Calculated properties

r²SCAN run on Zr₂TcRu(111) surface (Fm3̄m, No. 225) finished: surface energy σ = 2.60 J m⁻²
r²SCAN run on Ba₃Nb₄O₁₂(100) surface (Im3̄m, No. 229) finished: surface energy σ = 1.05 J m⁻²
r²SCAN run on CdZnSe2 (P-4m2), (001) surface finished: surface energy σ = 0.49 J m⁻²
r2SCAN+rVV10 run on CaNi₃Al₂(112̄0) surface (P6/mmm, No. 191), non-spin-polarized finished: surface energy σ = 1.83 J m⁻²
RPBE run on RhIn3 (P42/mnm), (001) surface finished: surface energy σ = 0.57 J m⁻²
r²SCAN run on Mg₈PdPt₂(001) surface (Immm, No. 71) finished: surface energy σ = 1.04 J m⁻²
r2SCAN+rVV10 run on AgScSe2 (P-3m1), (10-11) surface finished: surface energy σ = 0.58 J m⁻²
r²SCAN run on B2 YMg (Pm-3m), (310) surface finished: surface energy σ = 1.11 J m⁻²
r²SCAN run on MgZn₃O₄(010) surface (Pmc2₁, No. 26) finished: surface energy σ = 1.12 J m⁻²
r²SCAN run on Rb2MoO4 (Pnma), (013) surface finished: surface energy σ = 0.26 J m⁻²
r²SCAN run on Pr2Sn3Bi (Amm2), (001) surface finished: surface energy σ = 0.83 J m⁻²
r2SCAN+U+rVV10 run on Ni₄Nb₂O₉(100) surface (Pbcn, No. 60) finished: surface energy σ = 1.42 J m⁻²
r²SCAN run on Zn₈ScTi₇F₄₈(011̄2) surface (R3̄, No. 148) finished: surface energy σ = 0.33 J m⁻²
r²SCAN run on Rh₂ZnSi(210) surface (Fm3̄m, No. 225) finished: surface energy σ = 1.64 J m⁻²
r²SCAN run on BaRh₂Si₉(130) surface (C2/c, No. 15) finished: surface energy σ = 1.22 J m⁻²
r2SCAN+rVV10 run on (CS2)(S12) (R-3m), (01-11) surface finished: surface energy σ = 0.15 J m⁻²
r2SCAN+rVV10 run on Ga₄SnAs₂S(102) surface (I4̄2m, No. 121) finished: surface energy σ = 0.76 J m⁻²
r²SCAN run on SrAu2P4 (Fddd), (001) surface finished: surface energy σ = 0.44 J m⁻²
r²SCAN run on HfCu₂(0001) surface (P6/mmm, No. 191) finished: surface energy σ = 1.95 J m⁻²
r2SCAN+rVV10 run on CaGdMg₂(103) surface (P4/mmm, No. 123) finished: surface energy σ = 0.89 J m⁻²
r²SCAN run on Pd₅Ag₂Bi(114) surface (I4/mmm, No. 139) finished: surface energy σ = 1.08 J m⁻²
r²SCAN run on Ga₁₆Al₁₆SbAs₃₁(110) surface (Fmm2, No. 42) finished: surface energy σ = 1.33 J m⁻²
r²SCAN run on Gd2Ti2O7 (Fd-3m), (331) surface finished: surface energy σ = 1.25 J m⁻²
r2SCAN+rVV10 run on AgIn₅Te₈(001) surface (P4̄2m, No. 111) finished: surface energy σ = 0.28 J m⁻²